DFT results

manganese vanadium telluride (Mn2VTe4) in C2/m
functional: r2SCAN
states at the Fermi level per eV per atom of its element (Mn 3d): 0.12
states at the Fermi level per eV per atom of its element (V 3d): 0.78
states at the Fermi level per eV per atom of its element (Te 5s): 0.009
states at the Fermi level per eV per atom of its element (Te 5p): 0.38